Computed values

When ordered CaHf0.5Zr0.5S3 (R3, No. 146) is calculated with PET-MAD-S 1.6+D3(BJ) (machine-learned potential), the arithmetic mean of the Voigt and Reuss shear moduli is 29.74 GPa, the Young's modulus (Voigt–Reuss–Hill average) is 78.73 GPa, the highest phonon frequency at q = 0 for the cell used in the calculation is 371.6 1/cm and the mixing enthalpy with respect to R32 CaZrS3 and R32 CaHfS3 is -1.404 meV atom⁻¹.
When Ga2AlAsSb2 (Imm2, No. 44) is calculated with MACE-MPA-0 (machine-learned potential), the arithmetic mean of the Voigt and Reuss shear moduli is 27.04 GPa, the Young's modulus (Voigt–Reuss–Hill average) is 69.31 GPa, the Poisson's ratio (Voigt–Reuss–Hill average) is 0.281, the H_V (empirical estimate) is 4.084 GPa, the polycrystalline longitudinal elastic wave velocity v_l is 4.275 km/s and the polycrystalline shear wave velocity is 2.358 km/s.
We ran PET-OMat-S (machine-learned potential) on Tl3AsSeS2 (Cm, No. 8) and found that its arithmetic mean of the Voigt and Reuss shear moduli is 5.20 GPa, its Young's modulus (Voigt–Reuss–Hill average) is 13.61 GPa, its highest phonon frequency at q = 0 for the cell used in the calculation is 338.0 1/cm, its Poisson's ratio (Voigt–Reuss–Hill average) is 0.309, its polycrystalline longitudinal elastic wave velocity v_l is 1.690 km/s and its polycrystalline shear wave velocity is 0.889 km/s.
We ran MACE-MPA-0 (machine-learned potential) on ordered NiGe0.5Si0.5 (P2_1/m, No. 11) and found that its arithmetic mean of the Voigt and Reuss shear moduli is 65.96 GPa, its Young's modulus (Voigt–Reuss–Hill average) is 172.5 GPa, its Poisson's ratio (Voigt–Reuss–Hill average) is 0.308, its polycrystalline longitudinal elastic wave velocity v_l is 5.817 km/s, its polycrystalline shear wave velocity is 3.065 km/s and its Debye characteristic temperature from elastic data is 435.1 K.